rev-vdW-DF2 predicts that the band of the rock of CH3 bonded to C (mixed with the wag of CH2 bonded to C and Zn; the 2nd highest in wavenumber of 4 such; one mode per cell) at the reacting site after the step ZnEt2 → ZnEt* + Et* on clean (111) surface of rhodium (1.0 nm² surface cell) (remark: not checked against measurements; the product may have lower forms) has an IR intensity per cell with the field normal to the surface of 57 km/mol.

rev-vdW-DF2 predicts that the band of the O-H stretch of weakly hydrogen-bonded OH bonded to Si (the higher in wavenumber of 2 such; 2 modes per cell) at the reacting site before the step O-H* + SiH3(NiPr2) → O-SiH3* + HNiPr2 on OH-terminated α-cristobalite SiO2(101) with 4.9 single Si-OH groups per nm² (1.6 nm² surface cell) (remark: not checked against measurements) has an IR intensity per cell with the field normal to the surface of 6.0 km/mol.

rev-vdW-DF2 gives the band of the antisymmetric C-H stretch of CH3 bonded to N (the 2nd highest in wavenumber of 3 such; 4 modes per cell) at the reacting site after the step N-H* + Hf(NMe2)4 → N-Hf(NMe2)3* + HNMe2 on β-Si3N4(10-10) with 4.5 NH2/nm² and 4.5 NH/nm² (1.3 nm² surface cell) (remark: not checked against measurements; the product may have lower forms) an IR intensity per cell with the field normal to the surface of 63 km/mol.

DFT (PBEsol) gives the band of the antisymmetric N-H stretch of weakly hydrogen-bonded NH2 bonded to Ga (one mode per cell) at the reacting site after the step N-H* + HfCl4 → N-HfCl3* + HCl on GaN(10-10), with one NH2 on each top Ga and one H on each top N (1.0 nm² cell) (remark: not checked against measurements; the product may have lower forms; rough, from few k-points) an IR band intensity per simulation cell (sum over both field directions parallel to the surface) of 190 km/mol.

DFT (PBEsol) gives the band of the Si-N stretch of N bonded to two C, Hf and Si (mixed with the symmetric Si-C stretch of CH3 bonded to Si; one mode per cell) at the reacting site after the step O-H* + SiMe2(NMe2)2 → O-SiMe2(NMe2)* + HNMe2 on hydroxylated m-HfO2(-111) with 2.3 terminal and 2.3 bridging OH groups per nm² (1.3 nm² surface cell) (remark: not checked against measurements; the product may have lower forms) an IR intensity per cell with the field normal to the surface of 12 km/mol.

DFT (PBEsol) predicts that the band of the symmetric C-H stretch of CH3 bonded to N (6 modes per cell) at the reacting site after the step Ti(NMe2)4 → Ti(NMe2)3* + NMe2* on Ru(0001), with a quarter layer of O in hcp hollows (2×2) (1.0 nm² cell) (remark: not checked against measurements; the product may have lower forms) has an IR intensity per cell with the field normal to the surface of 87 km/mol.

rev-vdW-DF2 predicts that the band of the wag of BH2 bonded to two Ge (one mode per cell) at the reacting site after the step B2H6(g) → BH3* + BH3(g) (at the two atoms of one dimer (bare Ge and bare Ge)) on otherwise H-covered Si(001)-2×1 with a top layer of Ge (2.4 nm² surface cell) (remark: not checked against measurements; the product may have lower forms) has an IR intensity per cell with the field normal to the surface of 1.0 km/mol.

r²SCAN+rVV10 predicts that the band of the bend of OH bonded to two Zn (the 3rd highest in wavenumber of 3 such; one mode per cell) at the reacting site before the step O-MoO2Cl* + H2O → O-MoO2(OH)* + HCl (earlier: MoO2Cl2 binds at O-H and loses Cl as HCl) on amorphous InGaZnO4 surface model (OH coverage = 6.9 nm⁻²) (1.2 nm² surface cell) (remark: not checked against measurements; one small patch, and a learned potential made the glass) has an IR intensity per cell with the field normal to the surface of 31 km/mol.

DFT (PBEsol) gives the band of the bend of OH bonded to two Al and Ru (mixed with the bend of OH bonded to two Al; the highest in wavenumber of 3 such; one mode per cell) at the reacting site after the step O-H* + Ru(EtCp)2 → O-Ru(EtCp)* + EtCpH on surface-hydroxylated α-Al2O3(0001) with bridge-bonded OH at an areal density of 15.3 nm⁻² (1.4 nm² surface cell) (remark: not checked against measurements; the product may have lower forms) an IR intensity per cell with the field normal to the surface of 12 km/mol.

rev-vdW-DF2 predicts that the band of the umbrella of CH3 bonded to three Mo (one mode per cell) at the reacting site after the step Pt(MeCp)Me3 → Pt(MeCp)Me2* + Me* on clean (110) surface of molybdenum (1.1 nm² surface cell) (remark: not checked against measurements; other bonds also changed, which the equation doesn't show; the product may have lower forms) has an IR intensity per cell with the field normal to the surface of 5.3 km/mol.

DFT (PBEsol) gives the band of the O-H stretch of weakly hydrogen-bonded OH bonded to Si (6 modes per cell) at the reacting site after the step O-H* + MoO2Cl2 → O-MoO2Cl* + HCl on OH-terminated 4H-SiC(0001) (one OH per surface Si atom) (1.0 nm² surface cell) (remark: not checked against measurements; an idealized termination; the product may have lower forms; rough, from few k-points) an IR band intensity per simulation cell (sum over both field directions parallel to the surface) of 2500 km/mol.

r²SCAN+rVV10 predicts that the band of the bend of SiH bonded to three Ir (the lower in wavenumber of 2 such; one mode per cell) at the reacting site after the step SiH2Cl* → SiH2* + Cl* (earlier: SiH2Cl2 dissociates at its bond to Cl) on clean (111) surface of iridium (1.0 nm² surface cell) (remark: not checked against measurements; one H had left the Si atom beforehand, which the equation doesn't show; the product may have lower forms) has an IR intensity per cell with the field normal to the surface of 0.0 km/mol.

DFT (PBEsol) predicts that the band of the O-H stretch of OH bonded to Ga (the lower in wavenumber of 2 such; one mode per cell) at the reacting site after the step O-H* + SiMe3(NMe2) → O-SiMe3* + HNMe2 on GaAs(110) surface with each top-layer Ga capped by one OH and each top-layer As by one H (1.4 nm² surface cell) (remark: not checked against measurements; the product may have lower forms; rough, from few k-points) has an IR band intensity per simulation cell (sum over both field directions parallel to the surface) of 500 km/mol.

DFT (PBEsol) predicts that the band of the O-H stretch of weakly hydrogen-bonded OH bonded to Hf and three Mg (the higher in wavenumber of 2 such; one mode per cell) at the reacting site after the step O-H* + Hf(NMe2)4 → O-Hf(NMe2)3* + HNMe2 on hydroxylated MgO(111), with 13.1 bridging OH per nm² (0.9 nm² surface cell) (remark: not checked against measurements; the product may have lower forms) has an IR intensity per cell with the field normal to the surface of 5.7 km/mol.

rev-vdW-DF2 gives the band of the O-H stretch of weakly hydrogen-bonded OH bonded to Hf and two La (one mode per cell) at the reacting site before the step O-HfCl3* + H2O → O-HfCl2(OH)* + HCl (earlier: HfCl4 binds at O-H and loses Cl as HCl) on La2O3(0001) (hexagonal, hydroxylated, 10.0 OH/nm²) (1.2 nm² surface cell) (remark: not checked against measurements; one of several forms of this termination) an IR intensity per cell with the field normal to the surface of 6.9 km/mol.